crystal & system & functional & remark & infrared intensity (per cell, summed over both in-plane directions) [km/mol] \\
\hline
amorphous SiO2 with 4.1 OH per nm² & band of the umbrella of CH3 bonded to C (mixed with the wag of CH2 bonded to C and N; 2 modes per cell) at the reacting site after the step O-H* + SiMe3(NEt2) → O-SiMe2(NEt2)* + CH4, 1.5 nm² cell & PBEsol & not checked against measurements; one small patch, and a learned potential made the glass; the product may have lower forms; rough, from few k-points & 33 \\